Simulation summary

MACE-MPA-0 (machine-learned potential) gives neutral nitrogen in an interstitial position in Mg-Zr-Ga compound MgZrGa2 in P4/mmm (32-atom cell, from the pure elements) a defect formation energy of -1.02 eV.